Task: estimate the DD-PBE0 on HSE06 geometries result for Cl on O's site next to N on O's site in monoclinic ZrO2 [P21/c] (charge +3, spin 1/2, on the O site with 3 Zr at a mean 2.09 Å and the O site with 3 Zr at a mean 2.09 Å, about C1 symmetry, nucleus: Zr with 7 O at 2.07 to 2.29 Å, 3.02 Å from the atom with the most spin) (remark: the isotropic part is numerically unsure by about 3 MHz; the isotropic part lacks core polarization).
Answer: isotropic hyperfine parameter a for zirconium-91 -11.3 MHz

Q: What does r²SCAN give for an O atom (bonded to 4 In; 3.87 Å from the defect) at an O vacancy holding one H (charge -1; as H on metal; the missing O was bonded to 4 In; nearest metals In at 2.0 Å, In at 2.5 Å, In at 2.5 Å, Ga at 2.7 Å and In at 3.2 Å) in amorphous InGaZnO_x (In/Ga/Zn molar ratio 10/1/1) (remark: not checked against measurements; a learned potential made the glass; it may ionize in a larger cell; metals trap two of the electrons, and in HSE06 such forms are almost never as stable as charge +1; includes a lasting rearrangement of the glass; without the cell's charged background, about 0.2 eV higher per unit of positive charge; with the core hole its sign may differ)?
A: The initial-state O 1s binding energy relative to the average for oxygen in the defect-free film is 0.23 eV and the initial-state contribution to the O 1s binding energy shift, referenced to the same atom with no defect present is 0.03 eV.

Task: estimate the harmonic transition-state theory on r²SCAN+rVV10//rev-vdW-DF2 result for the surface reaction SiH4* → SiH3* + H* over Si-terminated CoSi2(111) with a preadsorbed ethylcyclopentadienyl density of 3.4 per nm² (cell cross-section 1.49 nm^2) (remark: the same calculation in rev-vdW-DF2 missed its lab check on clean surfaces' barriers; the layer has a lower arrangement that the search missed; the barrier may be too high, as the path starts above the reactants' lowest state; DFT didn't follow the whole path).
Answer: log10 kf(200 °C) in s⁻¹ 0.8, log10 kf(300 °C) in s⁻¹ 2.5, log10 kf(400 °C) in s⁻¹ 3.7 and log10 of the unblocked reaction probability per gas-surface encounter at 300 °C (no blocking by the layer) -9.6

Q: What does PBEsol on r²SCAN geometries give for a W_Si center in Mo3Si [No. 223] (remark: not checked against measurements)?
A: The solution energy of W relative to bulk W and bulk Si is 2.48 eV.

Q: What does r²SCAN+rVV10 give for the etch step Cl2(g) → Cl (on the site's neighbour Si and the site's own Sn) + Cl (on the site's own Sn), with the surface's Si-Sn (the named bond) parted (the first reaction of Cl2 near the Sn-Si back bond of (*Si)2SnCl2; once the site has reacted with 1 Cl2; Sn in place of the reacting Si atom) on Si(100)-(2×1):Cl with one Cl per dimer atom (supercell cross-section 1.18 nm²) (remark: includes the strain of a crowded layer)?
A: The TS bond distance of the Cl–Cl bond cleaved in the reaction is 2.08 angstrom.

Task: estimate the GGA-PBEsol result for Ga interstitial migration in CaF2 [No. 225] (path: the lowest for long-range travel, charge +1) (remark: a rival form or path lies close; not checked against measurements).
Answer: lowest principal value of the migration dipole tensor, P_saddle − ⟨P_ground⟩ with the ground state averaged over its orientations (positive when it dilates the lattice) 0.9 eV, middle eigenvalue of ΔP = P_saddle − ⟨P_ground state⟩, with ⟨ ⟩ the average over orientations (positive for lattice expansion) 7.3 eV and highest principal value of the activation elastic dipole tensor (saddle point minus orientation-averaged ground state, positive for expansion) 9.1 eV

Q: What does r²SCAN+rVV10//rev-vdW-DF2 give for atomic I adsorbed on Al-terminated θ-CuAl2(001) precovered with 15.7 Al per nm² (cell cross-section 1.46 nm^2) (remark: the same calculation in rev-vdW-DF2 missed its lab check on clean surfaces)?
A: The adsorbate binding energy (negative = attractive) is -2.85 eV and the shift in adsorption energy vs. the clean surface (positive if weaker) is 0.13 eV.

Task: estimate the r²SCAN result for an In atom (bonded to 6 O; 3.62 Å from the defect) at interstitial H (charge -1; as H on metal; nearest metals Ga at 1.6 Å, In at 2.0 Å, In at 3.3 Å, Ga at 3.4 Å and Ga at 3.5 Å) in amorphous In-Ga oxide (In:Ga = 1:5) (remark: not checked against measurements; a learned potential made the glass; usually not the lowest form at this charge; without the cell's charged background, about 0.2 eV higher per unit of positive charge; with the core hole its sign may differ).
Answer: initial-state In 1s binding energy relative to the average for indium in the defect-free film -0.73 eV and initial-state contribution to the In 1s binding energy shift, referenced to the same atom with no defect present 0.00 eV

Task: estimate the transition-state theory on r²SCAN+rVV10 result for the reaction O-Zr(C5H5)(NMe2)2* + H2 → O-ZrH(C5H5)(NMe2)* + HNMe2 (co-reactant's ligand exchange; following O-H* + ZrCp(NMe2)3 → O-Zr(C5H5)(NMe2)2* + HNMe2; the grafted Zr is bonded to one O of the surface) on α-cristobalite SiO2(101) with 4.9 single silanols per nm² (1.63 nm² cell) (remark: this method missed its lab check on barriers).
Answer: log10 of the pseudo-first-order rate constant (s⁻¹) for reaction of a free site with the gas at 1 Torr and 100 °C -8.4, log10 of the pseudo-first-order rate constant (s⁻¹) for reaction of a free site with the gas at 1 Torr and 200 °C -5.6, log10 of the pseudo-first-order rate constant (s⁻¹) for reaction of a free site with the gas at 1 Torr and 300 °C -3.9 and log10 of the pseudo-first-order rate constant (s⁻¹) for reaction of a free site with the gas at 1 Torr and 400 °C -2.6

Q: What does r²SCAN give for a vacant O site with 2 N occupying 2 adjacent O sites, near the amorphous HfO2/amorphous SiO2 interface (1.2 angstroms inside the HfO2 (amorphous) from interface 1) (remark: one site in one model; the same calculation in HSE06 missed its lab check)?
A: The defect level (-1/-2) above EV of a-HfO2 is 3.55 eV.

Q: What does r²SCAN+rVV10//rev-vdW-DF2 give for the reaction Co(acac)2(g) + 3 HCHO(g) → Co(s) + 3 C2H2(g) + 7 CO(g) + 7 H2(g) (acac: acetylacetonate) (remark: this method missed its lab check, putting depositions too far uphill)?
A: The ΔE_rxn (electronic) is 16.02 eV, the Gibbs reaction energy at 200 °C, all gases at 1 bar each is 5.26 eV, the Gibbs reaction energy at 300 °C, all gases at 1 bar each is 3.41 eV and the Gibbs reaction energy at 400 °C, all gases at 1 bar each is 1.56 eV.

Q: What does HSE06 ΔSCF on r²SCAN geometries give for a metal with a share of the trapped electrons at interstitial H (charge -1; with two electrons trapped on metals) in amorphous InGaZnO_x (In/Ga/Zn molar ratio 5/1/3) (remark: not checked against measurements; a learned potential made the glass; most sites may ionize in a larger cell; most sites include a lasting rearrangement of the glass; most sites are probably less stable than at charge +1)?
A: The Zn 2p binding energy shift scatter (1σ, 7 sites where the selected atom is Zn) is 0.11 eV.